Relaxed structures from a DFT study of Pd on Si's site at the Lomer edge dislocation in Si (Fd-3m)

They can include metastable forms and reference structures, such as a clean host or a free molecule. Learned potentials proposed many of the starting structures, and made any amorphous part.

The defect in the dipole's cell (PdSi559), relaxed in r2SCAN:
560
Lattice="19.118 -19.3038 -1.9265 19.1181 19.3038 1.9234 0 0 15.3992" pbc="T T T"
Si 19.169 -17.245 -0.002
Si 21.196 -15.867 -0.002
Si 17.348 -15.844 -0.001
Si 15.884 -11.681 -0.001
Si 19.618 -11.743 0
Si 23.464 -11.736 0
Si 12.107 -11.565 -0.005
Si 21.544 -10.351 0.001
Si 25.446 -10.374 0.002
Si 10.188 -10.281 -0.01
Si 14.034 -10.302 -0.004
Si 17.775 -10.321 -0.001
Si 8.273 -6.465 -0.007
Si 12.116 -6.466 -0.006
Si 15.823 -6.314 -0.003
Si 19.532 -6.195 0
Si 23.396 -6.174 0.003
Si 27.354 -6.042 0.005
Si 31.278 -6.043 0.002
Si 10.195 -5.233 -0.005
Si 6.491 -5.015 -0.006
Si 13.9 -5.019 -0.004
Si 17.578 -4.82 -0.002
Si 21.398 -4.808 0.001
Si 25.29 -4.751 0.008
Si 33.34 -4.747 -0.001
Si 29.318 -4.58 0.007
Si 9.006 -1.239 -0.005
Si 11.389 -1.24 -0.004
Si 5.408 -0.761 -0.002
Si 14.987 -0.762 -0.002
Si 1.533 -0.705 0
Si 18.864 -0.706 0.002
Si 22.739 -0.661 0.008
Si 35.893 -0.666 0
Si 31.95 -0.55 0.009
Si 26.674 -0.518 0.057
Si 28.112 1.298 0.16
Si 25.76 3.951 1.778
Si 18.855 -18.592 1.924
Si 17.561 -14.489 1.923
Si 21.384 -14.497 1.923
Si 19.517 -13.111 1.924
Si 23.389 -13.139 1.924
Si 15.809 -12.994 1.923
Si 10.192 -9.003 1.916
Si 14.04 -9.017 1.92
Si 17.778 -8.985 1.924
Si 21.547 -8.96 1.926
Si 25.448 -8.94 1.927
Si 29.314 -8.933 1.927
Si 8.261 -7.738 1.919
Si 12.124 -7.741 1.918
Si 15.886 -7.629 1.922
Si 19.625 -7.564 1.925
Si 23.467 -7.576 1.928
Si 27.376 -7.491 1.93
Si 10.197 -3.988 1.92
Si 6.586 -3.715 1.92
Si 13.81 -3.718 1.921
Si 17.394 -3.462 1.923
Si 21.224 -3.438 1.927
Si 25.166 -3.362 1.934
Si 33.469 -3.353 1.924
Si 29.318 -3.126 1.935
Si 8.509 -2.472 1.921
Si 11.887 -2.475 1.921
Si 4.987 -2.094 1.922
Si 15.409 -2.097 1.922
Si 19.207 -2.057 1.923
Si 23.07 -2.026 1.925
Si 35.57 -2.023 1.923
Si 27.063 -1.929 1.945
Si 31.577 -1.908 1.93
Si 7.938 1.897 1.923
Si 12.465 1.896 1.923
Si 3.926 2.024 1.924
Si 16.489 2.025 1.922
Si 20.394 2.067 1.922
Si 24.299 2.139 1.915
Si 34.462 2.104 1.922
Si 30.889 2.5 1.947
Si 10.2 3.11 1.924
Si 6.038 3.343 1.925
Si 14.367 3.341 1.924
Si 18.341 3.438 1.921
Si 22.229 3.473 1.927
Si 32.846 3.724 1.927
Si 29.036 3.868 1.897
Si 8.257 7.48 1.927
Si 12.134 7.479 1.926
Si 16.042 7.568 1.923
Si 19.884 7.566 1.92
Si 23.603 7.648 1.912
Si 27.371 7.765 1.909
Si 10.195 8.921 1.928
Si 14.061 8.93 1.926
Si 17.958 8.957 1.922
Si 21.716 9.004 1.917
Si 25.45 9.029 1.913
Si 23.68 13.003 1.917
Si 16.114 13.132 1.923
Si 19.975 13.115 1.92
Si 18.111 14.5 1.922
Si 21.927 14.494 1.92
Pd 27.346 2.331 2.176
Si 19.195 -17.248 3.849
Si 21.211 -15.866 3.849
Si 17.384 -15.844 3.849
Si 15.882 -11.683 3.848
Si 19.618 -11.744 3.849
Si 23.464 -11.737 3.85
Si 12.093 -11.591 3.823
Si 10.194 -10.28 3.843
Si 14.022 -10.318 3.834
Si 17.773 -10.322 3.849
Si 8.274 -6.465 3.844
Si 12.116 -6.467 3.844
Si 15.823 -6.314 3.847
Si 10.195 -5.233 3.845
Si 6.491 -5.015 3.845
Si 13.9 -5.02 3.845
Si 17.578 -4.82 3.848
Si 9.009 -1.238 3.845
Si 11.393 -1.24 3.845
Si 5.413 -0.76 3.847
Si 14.993 -0.761 3.845
Si 1.545 -0.706 3.847
Si 18.875 -0.706 3.845
Si 22.773 -0.655 3.839
Si 35.924 -0.67 3.846
Si 7.548 0.548 3.848
Si 12.855 0.546 3.847
Si 3.605 0.67 3.849
Si 16.806 0.669 3.846
Si 20.696 0.709 3.844
Si 34.121 0.757 3.848
Si 10.197 4.571 3.85
Si 6.166 4.74 3.85
Si 14.228 4.738 3.848
Si 18.126 4.806 3.844
Si 21.947 4.82 3.846
Si 32.998 5.022 3.845
Si 25.6 5.066 3.817
Si 29.237 5.19 3.797
Si 12.162 6.031 3.85
Si 16.12 6.164 3.847
Si 19.988 6.195 3.842
Si 23.669 6.342 3.843
Si 31.18 6.426 3.814
Si 27.38 6.509 3.847
Si 17.958 10.347 3.848
Si 21.72 10.333 3.844
Si 25.454 10.306 3.842
Si 16.039 11.732 3.85
Si 23.611 11.693 3.843
Si 19.875 11.75 3.846
Si 22.118 15.849 3.845
Si 18.292 15.869 3.847
Si 20.308 17.254 3.847
Si 21.544 -10.351 3.851
Si 25.446 -10.375 3.852
Si 19.531 -6.197 3.85
Si 23.395 -6.178 3.856
Si 27.351 -6.046 3.857
Si 31.278 -6.044 3.854
Si 21.398 -4.811 3.851
Si 25.288 -4.756 3.863
Si 33.338 -4.745 3.853
Si 29.315 -4.586 3.859
Si 26.701 -0.637 3.909
Si 32.03 -0.579 3.856
Si 24.613 0.759 3.85
Si 28.277 1.014 3.892
Si 30.584 1.192 3.878
Si 8.231 6.032 3.851
Si 14.061 10.365 3.851
Si 12.133 11.814 3.854
Si 27.643 2.418 5.702
Si 25.735 3.703 5.709
Si 29.294 3.969 5.738
Si 18.844 -18.591 5.774
Si 17.572 -14.487 5.775
Si 21.39 -14.496 5.774
Si 19.525 -13.109 5.775
Si 23.392 -13.138 5.775
Si 15.819 -12.994 5.776
Si 10.196 -9.003 5.768
Si 14.035 -9.026 5.761
Si 17.777 -8.987 5.774
Si 21.546 -8.961 5.777
Si 25.447 -8.941 5.779
Si 29.314 -8.934 5.778
Si 8.263 -7.739 5.768
Si 12.127 -7.741 5.769
Si 15.881 -7.635 5.767
Si 19.624 -7.565 5.775
Si 23.466 -7.578 5.782
Si 27.375 -7.493 5.782
Si 10.198 -3.986 5.769
Si 6.586 -3.712 5.769
Si 13.811 -3.716 5.768
Si 17.395 -3.461 5.771
Si 21.227 -3.432 5.771
Si 25.152 -3.382 5.805
Si 33.467 -3.35 5.781
Si 29.321 -3.134 5.789
Si 8.51 -2.47 5.769
Si 11.888 -2.473 5.77
Si 4.987 -2.092 5.771
Si 15.411 -2.095 5.77
Si 19.207 -2.054 5.771
Si 23.074 -2.02 5.772
Si 27.057 -1.972 5.825
Si 35.568 -2.017 5.773
Si 31.574 -1.906 5.783
Si 7.94 1.897 5.773
Si 12.458 1.895 5.772
Si 3.936 2.024 5.774
Si 16.465 2.021 5.771
Si 20.328 2.051 5.768
Si 24.13 2.09 5.765
Si 34.519 2.097 5.773
Si 31.007 2.479 5.777
Si 10.198 3.11 5.774
Si 6.043 3.343 5.775
Si 14.354 3.341 5.773
Si 18.307 3.435 5.769
Si 22.139 3.456 5.767
Si 32.925 3.724 5.774
Si 8.257 7.479 5.777
Si 12.135 7.479 5.775
Si 16.044 7.567 5.773
Si 19.886 7.563 5.769
Si 23.61 7.642 5.77
Si 27.379 7.771 5.774
Si 10.195 8.921 5.778
Si 14.061 8.93 5.775
Si 17.96 8.955 5.771
Si 21.719 8.998 5.769
Si 25.452 9.026 5.769
Si 23.68 13.004 5.768
Si 16.113 13.134 5.776
Si 19.975 13.115 5.771
Si 18.11 14.501 5.774
Si 21.927 14.495 5.77
Si 25.624 5.008 7.646
Si 19.191 -17.248 7.699
Si 21.209 -15.867 7.699
Si 17.38 -15.843 7.7
Si 15.885 -11.683 7.702
Si 19.621 -11.742 7.702
Si 23.465 -11.736 7.701
Si 12.114 -11.568 7.689
Si 25.447 -10.374 7.704
Si 10.193 -10.289 7.688
Si 14.037 -10.302 7.693
Si 17.776 -10.322 7.701
Si 21.546 -10.349 7.704
Si 8.275 -6.461 7.691
Si 12.121 -6.462 7.69
Si 15.82 -6.32 7.694
Si 19.532 -6.195 7.698
Si 23.389 -6.183 7.714
Si 27.351 -6.046 7.709
Si 31.278 -6.046 7.707
Si 10.198 -5.231 7.693
Si 6.492 -5.013 7.692
Si 13.904 -5.016 7.693
Si 17.576 -4.823 7.696
Si 21.399 -4.806 7.699
Si 25.28 -4.765 7.726
Si 33.339 -4.747 7.705
Si 29.318 -4.587 7.712
Si 9.007 -1.239 7.695
Si 11.389 -1.241 7.695
Si 5.41 -0.76 7.697
Si 14.984 -0.764 7.696
Si 1.537 -0.705 7.699
Si 18.857 -0.711 7.697
Si 22.733 -0.669 7.698
Si 35.899 -0.665 7.698
Si 26.673 -0.561 7.711
Si 31.957 -0.543 7.7
Si 7.546 0.548 7.698
Si 12.849 0.546 7.697
Si 3.601 0.671 7.699
Si 16.794 0.668 7.696
Si 20.668 0.708 7.695
Si 24.545 0.761 7.698
Si 34.091 0.767 7.7
Si 28.114 1.24 7.698
Si 30.493 1.243 7.701
Si 10.197 4.57 7.7
Si 6.168 4.74 7.7
Si 14.226 4.738 7.698
Si 18.122 4.805 7.694
Si 21.939 4.813 7.691
Si 33.012 5.021 7.7
Si 29.299 5.213 7.673
Si 8.232 6.032 7.702
Si 12.161 6.032 7.7
Si 16.118 6.165 7.697
Si 19.986 6.194 7.693
Si 23.694 6.303 7.675
Si 27.394 6.471 7.68
Si 31.216 6.456 7.685
Si 17.958 10.347 7.697
Si 21.722 10.331 7.693
Si 25.455 10.307 7.693
Si 14.061 10.364 7.701
Si 16.039 11.731 7.7
Si 19.876 11.749 7.696
Si 23.611 11.692 7.693
Si 12.133 11.813 7.705
Si 18.29 15.874 7.697
Si 22.117 15.852 7.694
Si 20.307 17.257 7.696
Si 18.841 -18.591 9.624
Si 17.567 -14.489 9.625
Si 21.387 -14.497 9.625
Si 19.521 -13.111 9.625
Si 23.39 -13.139 9.626
Si 15.812 -12.998 9.627
Si 10.199 -8.997 9.605
Si 14.037 -9.023 9.624
Si 17.779 -8.984 9.625
Si 21.545 -8.961 9.633
Si 25.447 -8.94 9.63
Si 29.314 -8.933 9.629
Si 8.263 -7.737 9.613
Si 12.13 -7.736 9.613
Si 15.883 -7.632 9.624
Si 19.625 -7.562 9.626
Si 23.465 -7.578 9.639
Si 27.376 -7.491 9.633
Si 10.196 -3.987 9.619
Si 6.584 -3.714 9.619
Si 13.809 -3.718 9.62
Si 17.391 -3.464 9.621
Si 21.221 -3.437 9.625
Si 25.168 -3.344 9.638
Si 33.46 -3.342 9.626
Si 29.316 -3.116 9.633
Si 8.508 -2.472 9.62
Si 11.886 -2.474 9.62
Si 4.985 -2.093 9.622
Si 15.407 -2.096 9.621
Si 19.202 -2.057 9.622
Si 23.063 -2.021 9.627
Si 35.564 -2.018 9.623
Si 27.065 -1.896 9.645
Si 31.564 -1.894 9.628
Si 7.939 1.897 9.623
Si 12.454 1.895 9.623
Si 3.934 2.023 9.624
Si 16.458 2.021 9.622
Si 20.315 2.052 9.62
Si 24.112 2.098 9.619
Si 34.511 2.099 9.625
Si 27.615 2.469 9.644
Si 30.989 2.472 9.631
Si 10.196 3.109 9.624
Si 6.041 3.343 9.625
Si 14.35 3.341 9.623
Si 18.299 3.436 9.621
Si 22.124 3.459 9.619
Si 25.704 3.727 9.59
Si 32.911 3.719 9.626
Si 29.299 3.986 9.612
Si 8.257 7.479 9.628
Si 12.134 7.479 9.626
Si 16.043 7.567 9.623
Si 19.885 7.563 9.617
Si 23.619 7.62 9.601
Si 27.38 7.749 9.605
Si 10.195 8.921 9.629
Si 14.061 8.93 9.626
Si 17.96 8.955 9.621
Si 21.728 8.986 9.609
Si 25.457 9.014 9.611
Si 23.68 13.008 9.615
Si 16.113 13.133 9.627
Si 19.971 13.122 9.615
Si 18.107 14.505 9.621
Si 21.925 14.498 9.618
Si 19.186 -17.249 11.549
Si 21.206 -15.868 11.549
Si 10.199 -10.269 11.53
Si 17.772 -10.322 11.549
Si 8.274 -6.465 11.54
Si 12.116 -6.467 11.542
Si 15.824 -6.313 11.547
Si 10.195 -5.233 11.544
Si 6.491 -5.015 11.543
Si 13.9 -5.019 11.545
Si 17.579 -4.818 11.548
Si 9.006 -1.24 11.545
Si 11.388 -1.241 11.546
Si 5.409 -0.761 11.547
Si 14.983 -0.763 11.547
Si 1.534 -0.706 11.549
Si 18.855 -0.712 11.548
Si 35.895 -0.664 11.549
Si 7.545 0.547 11.548
Si 12.848 0.546 11.547
Si 3.599 0.67 11.549
Si 16.792 0.668 11.547
Si 20.664 0.71 11.547
Si 34.085 0.767 11.55
Si 10.195 4.57 11.55
Si 14.224 4.738 11.549
Si 18.118 4.807 11.546
Si 21.932 4.817 11.543
Si 25.609 5.028 11.514
Si 29.299 5.234 11.535
Si 16.115 6.165 11.548
Si 19.981 6.197 11.544
Si 23.679 6.316 11.53
Si 27.388 6.481 11.533
Si 31.219 6.466 11.544
Si 17.958 10.347 11.546
Si 21.714 10.342 11.522
Si 25.455 10.308 11.53
Si 23.611 11.694 11.535
Si 19.87 11.756 11.535
Si 18.288 15.873 11.548
Si 22.115 15.851 11.545
Si 20.305 17.256 11.547
Si 17.374 -15.845 11.55
Si 15.88 -11.683 11.55
Si 19.616 -11.745 11.552
Si 23.463 -11.737 11.551
Si 12.097 -11.581 11.559
Si 21.541 -10.354 11.554
Si 25.446 -10.375 11.553
Si 14.025 -10.312 11.553
Si 19.533 -6.194 11.551
Si 23.401 -6.164 11.56
Si 27.353 -6.038 11.557
Si 31.276 -6.039 11.554
Si 21.399 -4.805 11.553
Si 25.297 -4.733 11.568
Si 33.336 -4.741 11.551
Si 29.314 -4.575 11.558
Si 22.729 -0.666 11.551
Si 26.668 -0.541 11.573
Si 31.951 -0.543 11.556
Si 24.535 0.769 11.551
Si 30.49 1.246 11.566
Si 28.111 1.256 11.604
Si 6.166 4.739 11.55
Si 33.001 5.016 11.554
Si 8.231 6.032 11.552
Si 12.159 6.031 11.55
Si 14.061 10.364 11.552
Si 16.039 11.731 11.551
Si 12.133 11.813 11.557
Si 25.698 3.734 13.444
Si 23.584 7.675 13.423
Si 27.384 7.786 13.438
Si 21.7 9.021 13.445
Si 18.838 -18.593 13.474
Si 17.558 -14.489 13.475
Si 21.382 -14.497 13.474
Si 19.515 -13.112 13.476
Si 23.388 -13.139 13.475
Si 15.804 -12.995 13.476
Si 10.192 -9.001 13.464
Si 14.04 -9.016 13.471
Si 17.778 -8.985 13.473
Si 21.547 -8.96 13.476
Si 25.448 -8.939 13.477
Si 29.314 -8.932 13.476
Si 8.261 -7.738 13.466
Si 12.125 -7.74 13.468
Si 15.886 -7.628 13.471
Si 19.625 -7.564 13.474
Si 23.467 -7.575 13.478
Si 27.377 -7.489 13.479
Si 10.196 -3.988 13.469
Si 6.584 -3.715 13.469
Si 13.809 -3.717 13.471
Si 17.395 -3.459 13.474
Si 21.226 -3.432 13.478
Si 25.177 -3.329 13.499
Si 33.462 -3.344 13.476
Si 29.319 -3.112 13.485
Si 8.508 -2.473 13.47
Si 11.886 -2.474 13.471
Si 4.985 -2.094 13.472
Si 15.408 -2.096 13.472
Si 19.206 -2.052 13.475
Si 23.068 -2.014 13.481
Si 35.564 -2.019 13.474
Si 27.08 -1.873 13.506
Si 31.565 -1.897 13.481
Si 7.937 1.897 13.473
Si 12.455 1.895 13.473
Si 3.931 2.023 13.474
Si 16.459 2.021 13.473
Si 20.317 2.054 13.472
Si 24.111 2.103 13.474
Si 34.503 2.098 13.476
Si 30.973 2.477 13.498
Si 10.196 3.109 13.474
Si 6.04 3.342 13.474
Si 14.351 3.341 13.474
Si 18.3 3.437 13.472
Si 22.124 3.463 13.471
Si 32.901 3.717 13.484
Si 29.29 4.001 13.47
Si 8.256 7.479 13.477
Si 12.134 7.478 13.476
Si 16.042 7.567 13.473
Si 19.884 7.564 13.469
Si 10.195 8.92 13.479
Si 14.06 8.929 13.476
Si 17.958 8.954 13.472
Si 25.449 9.031 13.455
Si 23.68 13.003 13.463
Si 16.111 13.136 13.474
Si 19.974 13.115 13.467
Si 18.109 14.502 13.472
Si 21.926 14.495 13.468
Si 27.613 2.479 13.571
Si 25.546 5.161 15.27
Si 23.617 6.394 15.348
Si 7.545 0.547 15.398
Si 12.851 0.545 15.397
Si 3.598 0.67 15.399
Si 16.799 0.668 15.397
Si 20.678 0.711 15.398
Si 24.551 0.769 15.402
Si 34.079 0.762 15.4
Si 30.485 1.234 15.429
Si 10.196 4.57 15.399
Si 6.165 4.74 15.4
Si 14.226 4.738 15.399
Si 18.122 4.807 15.397
Si 21.943 4.82 15.397
Si 32.991 5.022 15.405
Si 29.244 5.2 15.422
Si 8.23 6.031 15.401
Si 12.16 6.031 15.401
Si 16.117 6.165 15.399
Si 19.984 6.195 15.398
Si 31.181 6.438 15.415
Si 27.386 6.524 15.36
Si 17.958 10.347 15.395
Si 21.72 10.333 15.386
Si 25.453 10.308 15.385
Si 14.06 10.365 15.4
Si 16.039 11.731 15.398
Si 19.875 11.75 15.393
Si 23.61 11.693 15.389
Si 12.133 11.815 15.403
Si 22.115 15.85 15.394
Si 18.288 15.871 15.398
Si 20.304 17.255 15.397
